Calculated properties

At the DFT-r2SCAN level, Hf2CrN3 in Immm, no. 71 ((001) in-plane biaxial strain of +0.75%) shows a longest Cr–neighbour distance in the first coordination sphere of 2.257 Å and a lattice strain perpendicular to the (001) planes of -0.507 %.